Calculations on a two-dimensional (2D) nanosheet of Ge4S2SeTe with DFT (PBEsol) (remark: doubtful) yield an E_vac − E_VBM of 4.32 eV.

Calculations on a two-dimensional (2D) nanosheet of Bi2OS2 with HSE06@PBE yield an E_vac − E_VBM of 5.40 eV.